Crystal  Space group  Method  Result  experimental value
Ga3 Nb2 Zn3  R-3m  DFT (r2SCAN)  ρ_calc 8.13 g/cm³; cohesive energy (E_coh) 3.51 eV atom⁻¹; density of states at the Fermi level 0.294 per eV per atom  -
Co4 Pa3 Sn4 Th1  I-42m  DFT (PBEsol)  ρ_calc 10.69 g/cm³; density of states at the Fermi level 0.69 per eV per atom  -
M-YTaO4  C2/c  r2SCAN+rVV10  ρ_calc 7.61 g/cm³; E_hull (compound itself excluded from the hull) -68 meV/atom; cohesive energy (E_coh) 7.63 eV atom⁻¹  YTaO4 (phase not stated): density = 7.5 g/cm³ (Nb-activated phosphor)
vacancy-ordered double perovskite Rb2PtBr6  -  r2SCAN+rVV10  ρ_calc 5.07 g/cm³; E_hull (compound itself excluded from the hull) -129 meV/atom; cohesive energy (E_coh) 3.04 eV atom⁻¹  -
Ac2 O4 Te1 Th1  P4/mmm  DFT (r2SCAN)  ρ_calc 8.85 g/cm³; E_hull (compound itself excluded from the hull) 35 meV/atom; cohesive energy (E_coh) 6.92 eV atom⁻¹  -
B6 Nb2 Sc1  P6/mmm  DFT (PBEsol)  ρ_calc 5.89 g/cm³; density of states at the Fermi level 0.22 per eV per atom  -
Be1 P2 Si1  I-42d  DFT (r2SCAN)  ρ_calc 2.46 g/cm³; E_hull (compound itself excluded from the hull) -153 meV/atom; cohesive energy (E_coh) 4.26 eV atom⁻¹  -
P4 Pd1 S5  Cm  r2SCAN+rVV10  ρ_calc 2.74 g/cm³; E_hull (compound itself excluded from the hull) 83 meV/atom; cohesive energy (E_coh) 3.62 eV atom⁻¹  -
Ga1 Ru1 Sb1  F-43m  DFT (PBEsol)  ρ_calc 8.56 g/cm³; density of states at the Fermi level 0.86 per eV per atom  -
B2 Co3 Sc1  P6/mmm  DFT (r2SCAN)  ρ_calc 6.69 g/cm³; cohesive energy (E_coh) 5.56 eV atom⁻¹; density of states at the Fermi level 0.344 per eV per atom  -
ZrPt  Pm-3m  DFT (r2SCAN)  ρ_calc 12.74 g/cm³; cohesive energy (E_coh) 6.66 eV atom⁻¹; density of states at the Fermi level 0.945 per eV per atom  -
LaB2C4  Cc  DFT (PBEsol)  ρ_calc 4.18 g/cm³; density of states at the Fermi level 0.14 per eV per atom  -
Gd1 H2 Rh1 Sn1  P63/mmc  DFT (r2SCAN)  ρ_calc 8.69 g/cm³; E_hull (compound itself excluded from the hull) 50 meV/atom; cohesive energy (E_coh) 4.12 eV atom⁻¹; density of states at the Fermi level 0.40 per eV per atom  -
Ba1 Ge3 Na1 Te1  Cmcm  r2SCAN+rVV10  ρ_calc 4.80 g/cm³; cohesive energy (E_coh) 3.60 eV atom⁻¹; density of states at the Fermi level 0.152 per eV per atom  -
Li2Ca2(CO3)3  C2  DFT (r2SCAN)  ρ_calc 2.54 g/cm³; E_hull (compound itself excluded from the hull) 14 meV/atom; cohesive energy (E_coh) 5.75 eV atom⁻¹  -
Al1 V2  I4/mmm  DFT (r2SCAN)  ρ_calc 5.05 g/cm³; cohesive energy (E_coh) 4.54 eV atom⁻¹; density of states at the Fermi level 0.84 per eV per atom  -
Ba4Si23  Pm-3n  DFT (r2SCAN)  ρ_calc 3.58 g/cm³; E_hull (compound itself excluded from the hull) 71 meV/atom; cohesive energy (E_coh) 4.41 eV atom⁻¹; density of states at the Fermi level 0.58 per eV per atom  -
A15 Mo3Ir  -  DFT (PBEsol)  ρ_calc 13.23 g/cm³; density of states at the Fermi level 1.22 per eV per atom  -
F6 Si1 Sr1  R-3m  DFT (r2SCAN)  ρ_calc 4.10 g/cm³; E_hull (compound itself excluded from the hull) -106 meV/atom; cohesive energy (E_coh) 5.28 eV atom⁻¹  -
Br5 Na1 Sn2  P21/m  r2SCAN+rVV10  ρ_calc 4.20 g/cm³; E_hull (compound itself excluded from the hull) 44 meV/atom; cohesive energy (E_coh) 2.96 eV atom⁻¹  -
B2 Nb1 Sc1 Sn1  P3m1  DFT (r2SCAN)  ρ_calc 6.55 g/cm³; E_hull (compound itself excluded from the hull) 93 meV/atom; cohesive energy (E_coh) 5.92 eV atom⁻¹; density of states at the Fermi level 0.39 per eV per atom  -
LiGaS2  I-42d  r2SCAN+rVV10  ρ_calc 2.97 g/cm³; E_hull (compound itself excluded from the hull) -97 meV/atom; cohesive energy (E_coh) 3.89 eV atom⁻¹  LiGaS2 (Pna21): density = 2.94 g/cm³ (calculated X-ray density)
Li2 Pt2 Sn1  P3m1  DFT (r2SCAN)  ρ_calc 10.27 g/cm³; E_hull (compound itself excluded from the hull) 71 meV/atom; cohesive energy (E_coh) 4.16 eV atom⁻¹; density of states at the Fermi level 0.27 per eV per atom  -
Sb1 Te3 Th4  Im-3m  DFT (r2SCAN)  ρ_calc 10.33 g/cm³; E_hull (compound itself excluded from the hull) 25 meV/atom; cohesive energy (E_coh) 5.32 eV atom⁻¹; density of states at the Fermi level 0.50 per eV per atom  -